DFT results

DFT-r2SCAN predicts that a (311) slab of spinel zinc indate [Fd-3m] (remark: may be polar) has a surface energy of 1.34 J/m2. DFT-r2SCAN predicts that the (001) surface of HoGa2 [Imma] has a surface energy of 1.19 J/m2. r²SCAN+rVV10 predicts that a (100) slab of Cs2PtTe2 [C2/m] has a surface energy of 0.45 J/m2. DFT-r2SCAN predicts that the (110) surface of TlLaCu6Al8O24 [Pm-3] (remark: may be polar) has a surface energy of 1.50 J/m2. DFT-r2SCAN predicts that a (001) slab of ScTa2N [I4/mmm] has a surface energy of 1.81 J/m2. DFT-r2SCAN predicts that a (100) slab of PbNb8O21 [P2/c] has a surface energy of 0.54 J/m2. r²SCAN+rVV10 gives a (320) slab of ZnBeTe2 [Pna2_1] a surface energy of 0.46 J/m2. DFT-r2SCAN gives a (31-1) slab of BaTi3O7 (barium trititanate) [C2/m] a surface energy of 0.85 J/m2. r²SCAN+rVV10 predicts that the (011) surface of SrCaI4 [P212121] has a surface energy of 0.31 J/m2. DFT-r2SCAN predicts that a (100) slab of LiScHf5Zr14O39 [P1] has a surface energy of 1.27 J/m2. r²SCAN+U+rVV10 predicts that a (121) slab of CuReO4 (copper(I) perrhenate) [I-4] (remark: perhaps lowered by a distortion) has a surface energy of 0.59 J/m2. DFT-r2SCAN predicts that the (001) surface of Zr3Zn2Si3 [Pmma] has a surface energy of 0.99 J/m2.